Calculations on Al2CuMgPt2Zr3 [Amm2, #38] with HSE06 hybrid DFT yield a computed band gap of 0.00 eV.